Computed values

Y3Pd2Au (P21/m) was studied in r²SCAN, where its width of the photon-energy range with hyperbolic dispersion equals 0.00 eV and its interband ε_2 averaged over 800–2500 nm equals 38.